Relaxed structures from a DFT study of Y on Al's site at the threading edge (a-type) dislocation in AlN (P63mc)

They can include metastable forms and reference structures, such as a clean host or a free molecule. Learned potentials proposed many of the starting structures, and made any amorphous part.

The defect in the perfect supercell (Al335N336Y, charge +1, net moment 0.7 μB), relaxed in r2SCAN:
672
Lattice="17.088 -18.8346 0 20.1949 18.8346 0 0 0 9.9566" pbc="T T T"
N 15.538 -14.342 1.893
N 18.637 -14.343 1.894
N 21.751 -14.348 1.883
N 10.87 -11.657 1.884
N 23.305 -11.657 1.885
N 13.972 -11.649 1.887
N 17.088 -11.649 1.883
N 20.202 -11.649 1.888
N 9.319 -8.969 1.883
N 12.423 -8.962 1.884
N 15.532 -8.962 1.884
N 18.644 -8.962 1.884
N 21.753 -8.962 1.884
N 24.857 -8.967 1.884
N 7.767 -6.28 1.883
N 10.872 -6.275 1.883
N 13.98 -6.274 1.883
N 17.088 -6.273 1.883
N 20.197 -6.274 1.883
N 23.304 -6.275 1.883
N 26.409 -6.278 1.883
N 29.514 -6.281 1.883
N 6.217 -3.592 1.884
N 9.322 -3.587 1.883
N 12.428 -3.585 1.883
N 15.535 -3.585 1.883
N 18.642 -3.585 1.883
N 21.749 -3.585 1.883
N 24.855 -3.586 1.883
N 27.96 -3.589 1.883
N 31.066 -3.592 1.883
N 1.561 -0.899 1.893
N 4.667 -0.901 1.883
N 7.772 -0.897 1.884
N 10.877 -0.896 1.884
N 13.983 -0.895 1.883
N 17.089 -0.895 1.883
N 20.195 -0.895 1.883
N 23.301 -0.896 1.883
N 26.406 -0.897 1.883
N 29.511 -0.898 1.884
N 32.616 -0.901 1.882
N 35.723 -0.898 1.893
N 3.11 1.787 1.894
N 6.224 1.796 1.889
N 9.327 1.795 1.885
N 12.431 1.795 1.884
N 15.536 1.794 1.883
N 18.642 1.794 1.883
N 21.747 1.794 1.883
N 24.852 1.794 1.883
N 27.956 1.794 1.884
N 31.059 1.795 1.887
N 34.173 1.788 1.893
N 7.771 4.486 1.885
N 10.876 4.485 1.884
N 13.982 4.484 1.883
N 17.088 4.484 1.883
N 20.194 4.483 1.883
N 23.3 4.484 1.883
N 26.406 4.484 1.883
N 29.512 4.485 1.884
N 32.619 4.487 1.882
N 9.323 7.176 1.884
N 12.428 7.174 1.883
N 15.535 7.173 1.883
N 18.641 7.172 1.883
N 21.747 7.172 1.883
N 24.854 7.173 1.883
N 27.96 7.174 1.883
N 10.875 9.865 1.883
N 13.98 9.861 1.883
N 17.087 9.861 1.883
N 20.194 9.861 1.883
N 23.301 9.861 1.883
N 26.408 9.862 1.883
N 15.532 12.549 1.884
N 18.641 12.55 1.883
N 21.748 12.55 1.883
N 24.857 12.548 1.884
N 17.084 15.235 1.887
N 20.195 15.241 1.882
N 23.306 15.234 1.887
N 17.091 -17.037 2.09
Al 13.973 -15.247 2.471
Al 17.087 -15.223 2.548
Al 20.201 -15.245 2.473
Al 12.421 -12.552 2.475
Al 21.755 -12.551 2.476
Al 15.53 -12.535 2.476
Al 18.645 -12.534 2.477
Al 10.871 -9.862 2.473
Al 13.976 -9.852 2.475
Al 17.088 -9.851 2.474
Al 20.199 -9.852 2.476
Al 23.305 -9.861 2.474
Al 26.41 -9.865 2.473
Al 9.321 -7.175 2.473
Al 12.426 -7.168 2.473
Al 15.534 -7.166 2.473
Al 18.643 -7.166 2.473
Al 21.751 -7.168 2.473
Al 24.856 -7.173 2.473
Al 27.961 -7.177 2.473
Al 4.667 -4.495 2.475
Al 7.771 -4.488 2.473
Al 10.876 -4.482 2.473
Al 13.982 -4.48 2.472
Al 17.089 -4.479 2.472
Al 20.196 -4.48 2.473
Al 23.302 -4.481 2.473
Al 26.407 -4.485 2.472
Al 29.512 -4.488 2.472
Al 3.121 -1.809 2.475
Al 6.223 -1.8 2.474
Al 9.326 -1.795 2.473
Al 12.431 -1.792 2.473
Al 15.536 -1.791 2.472
Al 18.642 -1.791 2.472
Al 21.748 -1.792 2.472
Al 24.853 -1.793 2.472
Al 27.958 -1.796 2.473
Al 31.061 -1.799 2.473
Al 34.163 -1.806 2.474
Al 1.572 0.883 2.543
Al 4.678 0.889 2.477
Al 7.779 0.895 2.476
Al 10.88 0.897 2.474
Al 13.984 0.898 2.473
Al 17.089 0.898 2.472
Al 20.194 0.898 2.472
Al 23.299 0.897 2.472
Al 26.403 0.896 2.473
Al 29.505 0.894 2.474
Al 32.607 0.89 2.475
Al 35.711 0.885 2.536
Al 6.221 3.59 2.476
Al 9.326 3.589 2.474
Al 12.43 3.588 2.473
Al 15.536 3.588 2.473
Al 18.641 3.587 2.472
Al 21.747 3.587 2.472
Al 24.853 3.587 2.472
Al 27.957 3.587 2.473
Al 31.062 3.589 2.474
Al 7.772 6.281 2.474
Al 10.876 6.278 2.473
Al 13.982 6.277 2.473
Al 17.088 6.277 2.472
Al 20.194 6.276 2.472
Al 23.301 6.277 2.472
Al 26.406 6.277 2.473
Al 29.511 6.279 2.473
Al 12.427 8.967 2.473
Al 15.534 8.966 2.472
Al 18.641 8.965 2.472
Al 21.748 8.965 2.472
Al 24.855 8.966 2.472
Al 27.961 8.967 2.473
Al 13.978 11.654 2.473
Al 17.086 11.653 2.473
Al 20.194 11.653 2.473
Al 23.303 11.653 2.473
Al 26.411 11.654 2.473
Al 15.528 14.34 2.474
Al 18.639 14.341 2.474
Al 21.749 14.341 2.474
Al 20.193 17.032 2.47
N 13.974 -15.244 4.368
N 17.088 -15.225 4.444
N 20.201 -15.243 4.37
N 12.424 -12.554 4.374
N 21.751 -12.553 4.375
N 15.531 -12.54 4.371
N 18.645 -12.54 4.372
N 10.873 -9.864 4.372
N 13.978 -9.855 4.373
N 17.088 -9.857 4.373
N 20.198 -9.855 4.373
N 23.303 -9.863 4.373
N 26.409 -9.866 4.373
N 9.322 -7.175 4.372
N 12.427 -7.17 4.372
N 15.535 -7.168 4.372
N 18.642 -7.168 4.372
N 21.75 -7.169 4.372
N 24.855 -7.174 4.372
N 27.96 -7.177 4.372
N 4.667 -4.493 4.373
N 7.771 -4.487 4.372
N 10.876 -4.482 4.372
N 13.982 -4.481 4.372
N 17.089 -4.48 4.372
N 20.195 -4.481 4.372
N 23.301 -4.482 4.372
N 26.407 -4.485 4.372
N 29.512 -4.488 4.372
N 3.118 -1.805 4.371
N 6.22 -1.798 4.374
N 9.325 -1.794 4.373
N 12.43 -1.792 4.372
N 15.536 -1.792 4.372
N 18.642 -1.791 4.372
N 21.748 -1.792 4.372
N 24.853 -1.793 4.372
N 27.958 -1.796 4.372
N 31.064 -1.798 4.373
N 34.166 -1.804 4.371
N 1.57 0.886 4.441
N 4.673 0.893 4.373
N 7.776 0.895 4.374
N 10.879 0.897 4.373
N 13.983 0.898 4.372
N 17.089 0.898 4.372
N 20.194 0.898 4.372
N 23.299 0.897 4.372
N 26.404 0.896 4.372
N 29.507 0.895 4.373
N 32.61 0.893 4.372
N 35.714 0.887 4.437
N 6.217 3.589 4.375
N 9.323 3.588 4.373
N 12.429 3.588 4.373
N 15.535 3.588 4.373
N 18.641 3.587 4.372
N 21.747 3.587 4.372
N 24.853 3.587 4.372
N 27.959 3.587 4.372
N 31.065 3.588 4.374
N 7.769 6.279 4.374
N 10.875 6.278 4.373
N 13.981 6.277 4.373
N 17.088 6.277 4.372
N 20.194 6.277 4.372
N 23.301 6.277 4.372
N 26.407 6.277 4.372
N 29.514 6.278 4.373
N 12.426 8.967 4.372
N 15.533 8.966 4.372
N 18.641 8.966 4.372
N 21.748 8.966 4.372
N 24.855 8.966 4.372
N 27.963 8.967 4.372
N 13.978 11.655 4.372
N 17.086 11.655 4.372
N 20.194 11.655 4.372
N 23.303 11.655 4.372
N 26.412 11.655 4.372
N 15.528 14.342 4.372
N 18.64 14.344 4.373
N 21.749 14.344 4.373
N 20.195 17.032 4.368
Al 17.087 -17.043 4.987
Al 15.509 -14.327 4.962
Al 18.665 -14.327 4.963
Al 21.758 -14.345 4.966
Al 10.868 -11.656 4.963
Al 23.307 -11.655 4.963
Al 13.971 -11.645 4.961
Al 17.087 -11.646 4.964
Al 20.204 -11.645 4.962
Al 9.319 -8.968 4.962
Al 12.423 -8.961 4.962
Al 15.533 -8.959 4.962
Al 18.643 -8.959 4.962
Al 21.753 -8.96 4.962
Al 24.858 -8.966 4.962
Al 7.769 -6.281 4.962
Al 10.873 -6.275 4.961
Al 13.98 -6.273 4.961
Al 17.088 -6.272 4.961
Al 20.196 -6.272 4.962
Al 23.304 -6.274 4.962
Al 26.409 -6.278 4.962
Al 29.514 -6.281 4.962
Al 6.219 -3.593 4.962
Al 9.323 -3.588 4.962
Al 12.429 -3.585 4.961
Al 15.535 -3.584 4.961
Al 18.642 -3.584 4.961
Al 21.749 -3.585 4.961
Al 24.855 -3.586 4.961
Al 27.96 -3.589 4.961
Al 31.064 -3.593 4.962
Al 1.56 -0.929 4.963
Al 4.669 -0.904 4.964
Al 7.774 -0.899 4.963
Al 10.878 -0.897 4.962
Al 13.983 -0.896 4.962
Al 17.089 -0.895 4.961
Al 20.195 -0.895 4.961
Al 23.301 -0.896 4.961
Al 26.406 -0.897 4.961
Al 29.51 -0.9 4.962
Al 32.615 -0.903 4.964
Al 35.722 -0.926 4.965
Al 3.135 1.8 4.966
Al 6.228 1.794 4.962
Al 9.329 1.795 4.963
Al 12.432 1.795 4.962
Al 15.536 1.794 4.962
Al 18.642 1.794 4.961
Al 21.747 1.794 4.961
Al 24.852 1.794 4.961
Al 27.955 1.794 4.962
Al 31.056 1.793 4.961
Al 34.149 1.799 4.966
Al 7.774 4.487 4.963
Al 10.877 4.485 4.962
Al 13.983 4.484 4.962
Al 17.088 4.484 4.961
Al 20.194 4.484 4.961
Al 23.3 4.484 4.961
Al 26.405 4.484 4.962
Al 29.51 4.486 4.962
Al 32.613 4.489 4.964
Al 9.324 7.176 4.962
Al 12.428 7.174 4.962
Al 15.534 7.173 4.962
Al 18.641 7.173 4.961
Al 21.748 7.173 4.961
Al 24.854 7.173 4.961
Al 27.959 7.175 4.962
Al 10.874 9.865 4.962
Al 13.98 9.862 4.962
Al 17.087 9.861 4.961
Al 20.194 9.861 4.961
Al 23.302 9.861 4.962
Al 26.409 9.862 4.962
Al 15.531 12.548 4.962
Al 18.64 12.548 4.962
Al 21.749 12.548 4.962
Al 24.858 12.548 4.962
Al 17.082 15.234 4.961
Al 20.194 15.235 4.963
Al 23.308 15.232 4.961
N 15.5 -14.318 6.849
N 1.561 -0.94 6.85
N 18.674 -14.319 6.852
N 21.757 -14.345 6.868
N 10.868 -11.655 6.862
N 23.307 -11.655 6.863
N 13.969 -11.643 6.859
N 17.087 -11.65 6.865
N 20.206 -11.643 6.86
N 9.318 -8.968 6.861
N 12.421 -8.96 6.86
N 15.532 -8.961 6.862
N 18.644 -8.961 6.862
N 21.755 -8.96 6.861
N 24.858 -8.966 6.862
N 7.768 -6.28 6.861
N 10.872 -6.275 6.861
N 13.98 -6.273 6.861
N 17.088 -6.273 6.861
N 20.197 -6.273 6.861
N 23.305 -6.274 6.861
N 26.409 -6.278 6.861
N 29.514 -6.281 6.861
N 6.217 -3.592 6.862
N 9.322 -3.587 6.861
N 12.428 -3.585 6.861
N 15.535 -3.584 6.861
N 18.642 -3.584 6.861
N 21.749 -3.585 6.861
N 24.855 -3.586 6.861
N 27.96 -3.589 6.861
N 31.066 -3.593 6.861
N 4.666 -0.901 6.866
N 7.773 -0.898 6.862
N 10.877 -0.896 6.862
N 13.983 -0.895 6.861
N 17.089 -0.895 6.861
N 20.195 -0.895 6.861
N 23.301 -0.896 6.861
N 26.406 -0.897 6.861
N 29.51 -0.899 6.862
N 32.618 -0.901 6.865
N 35.724 -0.935 6.852
N 3.144 1.806 6.855
N 6.23 1.796 6.861
N 9.329 1.796 6.862
N 12.432 1.795 6.862
N 15.536 1.794 6.861
N 18.642 1.794 6.861
N 21.747 1.794 6.861
N 24.851 1.794 6.861
N 27.954 1.794 6.861
N 31.053 1.795 6.86
N 34.142 1.806 6.854
N 7.773 4.487 6.863
N 10.877 4.485 6.862
N 13.983 4.484 6.862
N 17.088 4.484 6.861
N 20.194 4.483 6.861
N 23.3 4.484 6.861
N 26.405 4.484 6.861
N 29.509 4.486 6.862
N 32.613 4.49 6.866
N 9.323 7.176 6.862
N 12.428 7.174 6.862
N 15.535 7.173 6.861
N 18.641 7.172 6.861
N 21.747 7.172 6.861
N 24.853 7.173 6.861
N 27.959 7.174 6.861
N 10.875 9.865 6.861
N 13.98 9.861 6.861
N 17.087 9.86 6.861
N 20.194 9.86 6.861
N 23.301 9.86 6.861
N 26.408 9.861 6.861
N 15.531 12.547 6.86
N 18.64 12.547 6.861
N 21.749 12.547 6.862
N 24.858 12.546 6.86
N 17.082 15.23 6.859
N 20.195 15.234 6.865
N 23.309 15.229 6.859
N 17.091 -17.035 6.965
Al 17.085 -15.159 7.374
Al 13.974 -9.849 7.45
Al 1.623 0.85 7.393
Al 35.661 0.854 7.41
Al 13.967 -15.241 7.454
Al 20.208 -15.24 7.454
Al 12.42 -12.548 7.451
Al 15.521 -12.525 7.452
Al 18.653 -12.525 7.451
Al 21.756 -12.547 7.451
Al 10.87 -9.861 7.451
Al 23.306 -9.86 7.451
Al 26.41 -9.865 7.451
Al 17.088 -9.849 7.451
Al 20.201 -9.849 7.45
Al 9.321 -7.175 7.451
Al 12.425 -7.167 7.45
Al 15.534 -7.165 7.451
Al 18.643 -7.165 7.451
Al 21.752 -7.167 7.451
Al 24.856 -7.173 7.451
Al 27.961 -7.177 7.451
Al 4.669 -4.499 7.451
Al 7.772 -4.488 7.451
Al 10.876 -4.482 7.451
Al 13.982 -4.48 7.451
Al 17.089 -4.479 7.45
Al 20.196 -4.479 7.451
Al 23.302 -4.481 7.451
Al 26.407 -4.485 7.451
Al 29.511 -4.489 7.451
Al 3.124 -1.821 7.454
Al 6.225 -1.801 7.452
Al 9.327 -1.795 7.451
Al 12.431 -1.792 7.451
Al 15.536 -1.791 7.451
Al 18.642 -1.791 7.45
Al 21.748 -1.792 7.45
Al 24.853 -1.793 7.45
Al 27.957 -1.796 7.451
Al 31.06 -1.8 7.451
Al 34.161 -1.817 7.455
Al 4.689 0.892 7.453
Al 7.782 0.895 7.451
Al 10.882 0.897 7.451
Al 13.984 0.898 7.451
Al 17.089 0.898 7.451
Al 20.194 0.898 7.45
Al 23.299 0.897 7.45
Al 26.402 0.896 7.45
Al 29.502 0.895 7.451
Al 32.597 0.893 7.454
Al 6.225 3.589 7.452
Al 9.327 3.588 7.452
Al 12.431 3.588 7.451
Al 15.536 3.587 7.451
Al 18.641 3.587 7.45
Al 21.747 3.587 7.45
Al 24.852 3.587 7.45
Al 27.956 3.587 7.451
Al 31.058 3.588 7.451
Al 7.772 6.281 7.452
Al 10.876 6.278 7.451
Al 13.982 6.277 7.451
Al 17.088 6.277 7.45
Al 20.194 6.276 7.45
Al 23.3 6.276 7.45
Al 26.406 6.277 7.45
Al 29.511 6.279 7.451
Al 12.427 8.966 7.451
Al 15.534 8.965 7.45
Al 18.641 8.965 7.45
Al 21.748 8.965 7.45
Al 24.855 8.965 7.45
Al 27.961 8.967 7.451
Al 13.977 11.653 7.45
Al 17.085 11.652 7.45
Al 20.194 11.652 7.45
Al 23.303 11.652 7.451
Al 26.412 11.653 7.451
Al 15.527 14.338 7.45
Al 18.637 14.338 7.45
Al 21.752 14.337 7.45
Al 20.193 17.023 7.453
N 17.083 -14.915 9.25
N 13.971 -9.839 9.35
N 17.088 -9.84 9.35
N 12.425 -7.165 9.35
N 31.052 -1.804 9.35
N 1.801 0.744 9.264
N 35.517 0.77 9.277
N 20.186 -15.251 9.364
N 13.987 -15.248 9.362
N 12.422 -12.551 9.352
N 21.753 -12.551 9.353
N 15.506 -12.483 9.351
N 18.667 -12.485 9.351
N 10.872 -9.863 9.351
N 23.304 -9.862 9.352
N 26.409 -9.866 9.351
N 20.204 -9.841 9.35
N 9.323 -7.176 9.35
N 15.534 -7.163 9.35
N 18.643 -7.163 9.35
N 21.752 -7.165 9.35
N 24.855 -7.173 9.351
N 27.959 -7.178 9.35
N 4.676 -4.507 9.35
N 7.775 -4.49 9.351
N 10.877 -4.482 9.35
N 13.982 -4.479 9.35
N 17.089 -4.478 9.35
N 20.196 -4.479 9.35
N 23.302 -4.481 9.35
N 26.405 -4.485 9.35
N 29.509 -4.49 9.35
N 3.151 -1.853 9.353
N 6.233 -1.805 9.351
N 9.329 -1.795 9.351
N 12.432 -1.792 9.35
N 15.536 -1.791 9.35
N 18.642 -1.791 9.35
N 21.747 -1.791 9.35
N 24.852 -1.793 9.35
N 27.954 -1.797 9.35
N 34.139 -1.846 9.353
N 4.727 0.885 9.352
N 7.791 0.894 9.351
N 10.884 0.897 9.351
N 13.985 0.898 9.351
N 17.089 0.898 9.351
N 20.194 0.898 9.35
N 23.298 0.897 9.35
N 26.399 0.896 9.35
N 29.493 0.894 9.35
N 32.562 0.888 9.353
N 6.22 3.589 9.353
N 9.325 3.588 9.352
N 12.43 3.588 9.351
N 15.535 3.587 9.351
N 18.641 3.587 9.351
N 21.747 3.587 9.351
N 24.852 3.587 9.351
N 27.957 3.588 9.351
N 31.062 3.588 9.352
N 7.771 6.28 9.351
N 10.875 6.278 9.351
N 13.981 6.277 9.351
N 17.088 6.276 9.351
N 20.194 6.276 9.35
N 23.301 6.276 9.35
N 26.407 6.277 9.35
N 29.512 6.279 9.351
N 12.426 8.966 9.351
N 15.533 8.965 9.351
N 18.641 8.965 9.35
N 21.748 8.965 9.35
N 24.855 8.965 9.35
N 27.963 8.966 9.35
N 13.975 11.651 9.35
N 17.086 11.653 9.351
N 20.194 11.652 9.35
N 23.303 11.653 9.351
N 26.414 11.651 9.35
N 15.52 14.33 9.35
N 18.639 14.34 9.351
N 21.751 14.339 9.352
N 20.196 17.042 9.361
Y 17.113 -17.002 9.837
Al 15.487 -14.252 9.95
Al 21.761 -14.343 9.943
Al 10.865 -11.655 9.941
Al 23.311 -11.654 9.942
Al 13.952 -11.62 9.946
Al 17.086 -11.624 9.939
Al 20.223 -11.62 9.947
Al 9.318 -8.968 9.94
Al 12.417 -8.953 9.941
Al 15.53 -8.951 9.94
Al 18.645 -8.951 9.941
Al 21.759 -8.953 9.942
Al 24.859 -8.966 9.94
Al 7.77 -6.283 9.94
Al 10.872 -6.273 9.94
Al 13.979 -6.27 9.94
Al 17.088 -6.269 9.94
Al 20.198 -6.27 9.94
Al 23.305 -6.272 9.94
Al 26.409 -6.278 9.94
Al 29.513 -6.283 9.94
Al 6.223 -3.599 9.94
Al 9.325 -3.588 9.94
Al 12.429 -3.585 9.94
Al 15.535 -3.583 9.94
Al 18.642 -3.583 9.94
Al 21.749 -3.584 9.94
Al 24.855 -3.586 9.94
Al 27.958 -3.59 9.94
Al 31.061 -3.597 9.94
Al 1.611 -0.975 9.946
Al 35.676 -0.957 9.944
Al 4.684 -0.915 9.939
Al 7.78 -0.9 9.941
Al 10.881 -0.897 9.94
Al 13.984 -0.895 9.94
Al 17.089 -0.895 9.94
Al 20.195 -0.895 9.939
Al 23.3 -0.896 9.94
Al 26.403 -0.897 9.94
Al 29.504 -0.901 9.94
Al 32.602 -0.911 9.938
Al 3.197 1.775 9.95
Al 6.255 1.797 9.947
Al 9.337 1.795 9.942
Al 12.434 1.795 9.941
Al 15.537 1.794 9.94
Al 18.642 1.794 9.94
Al 21.746 1.794 9.94
Al 24.849 1.794 9.94
Al 27.947 1.794 9.941
Al 31.032 1.795 9.945
Al 34.1 1.773 9.945
Al 7.776 4.489 9.942
Al 10.879 4.486 9.941
Al 13.983 4.484 9.94
Al 17.088 4.484 9.94
Al 20.194 4.484 9.94
Al 23.3 4.484 9.94
Al 26.404 4.485 9.94
Al 29.507 4.487 9.941
Al 32.608 4.49 9.941
Al 9.325 7.177 9.941
Al 12.429 7.173 9.94
Al 15.535 7.172 9.94
Al 18.641 7.172 9.94
Al 21.747 7.172 9.94
Al 24.853 7.173 9.94
Al 27.958 7.175 9.94
Al 10.875 9.864 9.94
Al 13.979 9.86 9.94
Al 17.087 9.86 9.94
Al 20.194 9.859 9.94
Al 23.301 9.859 9.94
Al 26.409 9.86 9.94
Al 15.528 12.541 9.941
Al 18.64 12.545 9.94
Al 21.748 12.544 9.94
Al 24.862 12.539 9.941
Al 17.071 15.212 9.944
Al 20.194 15.23 9.94
Al 23.32 15.205 9.945
Al 18.684 -14.252 9.952
